| crystal | symmetry | case | method | DOS at E_F [states/(eV atom)] |
|---|---|---|---|---|
| Rh | Fm-3m, #225 | randomly distributed substitutional Ru on Rh sites, 12.0 for every 100 atomic sites of the perfect crystal | PBEsol | 1.1 |